First-principles data

| crystal | space group | case | theory | remark | result |
|---|---|---|---|---|---|
| low quartz (SiO2) | - | Au atom occupying a Si lattice site (AuSi), charge -2, spin 1/2, about C1 symmetry, nucleus: O with 1 Si at 1.56 Å and 1 Au at 2.22 Å, 2.22 Å from the atom with the most spin | PBEsol on HSE06 geometries | - | isotropic ¹⁷O hyperfine constant A_iso -72.6 MHz; ¹⁷O anisotropic HFCC A_aniso (A∥ = A_iso + 2A_aniso) -25.4 MHz; ∫(ρ↑ − ρ↓) dV over the atom's Voronoi cell 0.164 electrons |
| monoclinic HfO2 | P21/c | In on Hf's site next to a vacancy of O, charge 0, spin 1/2, on the O site with 3 Hf at a mean 2.08 Å, about C1 symmetry, nucleus: O with 3 Hf at 2.14 to 2.21 Å and 1 In at 2.19 Å, 2.19 Å from the atom with the most spin | r2SCAN on HSE06 geometries | this charge is never the stable one; in a test radical the isotropic part was over 25% off the all-electron value | isotropic ¹⁷O hyperfine constant A_iso -34.6 MHz; ¹⁷O anisotropic HFCC A_aniso (A∥ = A_iso + 2A_aniso) -5.64 MHz |
| alpha-Al2O3 | - | oxygen divacancy (VO–VO), charge +1, spin 1/2, about Ci symmetry, nucleus: O with 4 Al at 1.83 to 2.01 Å, 3.57 Å from the atom with the most spin, mean of 2 alike | PBEsol on HSE06 geometries | - | isotropic ¹⁷O hyperfine constant A_iso -6.77 MHz; ¹⁷O anisotropic HFCC A_aniso (A∥ = A_iso + 2A_aniso) -1.58 MHz; nuclear quadrupole coupling constant of ¹⁷O 2.12 MHz; ∫(ρ↑ − ρ↓) dV over the atom's Voronoi cell 0.016 electrons |